DFT results

crystal; symmetry; theory; result
sodium tantalum nitride (NaTaN2); R-3m; PBE; volume 12.1 Å³ per atom
zinc palladium fluoride (ZnPdF4); I41md; r2SCAN; computed band gap 1.88 eV
bismuth iron oxide (BiFeO3); Ima2; r²SCAN+U; "largest altermagnetic splitting 0.33 eV; mean altermagnetic splitting 0.057 eV; lead of the best altermagnetic order over the best other 53.7 meV per magnetic atom"
Cs2Zn3TeS3; Cm; HSE06; computed least direct gap 3.48 eV